r2SCAN+rVV10 run on orthorhombic HgCd2Mg2Se5 [Imm2] finished: formation energy = -0.91 eV/atom
PET-OMAD-S (machine-learned potential) run on tetragonal Ba2Cs2AsSb [P4mm] finished: formation energy = -0.75 eV/atom
MS2 run on KCO3 [R-3c] finished: formation energy = -1.38 eV/atom
SOGGA11 run on LaYSe3 [Fdd2] finished: formation energy = -2.01 eV/atom
TM run on monoclinic Hg4ZnSSeTe3 [Cm] (remark: doubtful: it includes the strain energy of another functional's geometry) finished: formation energy = -0.15 eV/atom
r2SCAN run on monoclinic Ca5P8 [C2/m] finished: formation energy = -1.08 eV/atom
LDA run on Sn3SbO4F3 [R3] (remark: doubtful: it includes the strain energy of another functional's geometry) finished: formation energy = -1.86 eV/atom
rVV10 run on orthorhombic Ta2Ti2SeS [Imma] finished: formation energy = -0.82 eV/atom